rVV10 gives SnBiSbTe<sub>4</sub> (space group C2/m) an a-axis lattice constant of 7.749 angstrom, a lattice parameter b of 4.473 angstrom and a c-axis length of 28.21 angstrom.
DFT (PBE) predicts that the Ti-Cd compound Ti<sub>2</sub>Cd (space group I4/mmm) has an a-axis lattice constant of 2.865 angstrom, a c-axis length of 13.49 angstrom, a volumetric mass density of 6.244 g/cc, an average nearest-neighbor distance ⟨d<sub>NN</sub>⟩ of 2.831 angstrom and a shortest interatomic distance of 2.814 angstrom. Experiment gives it a = 2.865, c = 13.42 Å (MoSi2 type).
DFT (r2SCAN) predicts that the point defect Si<sub>Ga</sub> (site 1 of 2) in ordered Al<sub>0.5</sub>Ga<sub>0.5</sub>As (space group Cm) (with 25% silicon) has an a-axis lattice constant of 14.79 angstrom, a lattice parameter b of 4.011 angstrom, a c-axis length of 6.954 angstrom, a ⟨d⟩ from the doped site to its 4 NNs of 2.425 angstrom and a lattice volume change on a per-atom basis of -0.314 %.
rev-vdW-DF2 gives the point defect Bi<sub>Te</sub> (next to 3 Mo) in TaMoSe<sub>2</sub>Te<sub>2</sub> (space group P3m1) (biaxial ε<sub>∥</sub> = +1.2% on (0001), 12.5% Bi) an a-axis lattice constant of 3.531 angstrom, a c-axis length of 13.31 angstrom, a ⟨d⟩ from the doped site to its 3 NNs of 2.892 angstrom and a lattice volume change on a per-atom basis of -0.982 %.